Computed values

Compound  Case  Functional  Remark  E_ads for reactive adsorption from the gas phase (negative if exothermic) [eV]
RuCp2 adsorbed on bare RuAl(110)  coverage 1.00 per nm², reacted: split into RuC10H9 (on Al and Ru) and H (on Ru), 2 Ru-C and 1 C-H bonds opened  rev-vdW-DF2  the same calculation in r2SCAN+rVV10 missed its lab check; other products may be lower  -2.16